Computed values

At the PBEsol level, rhombohedral AuBi₈Ni₃ (space group R3̄) shows an average volume per atom of 24 Å^3/atom.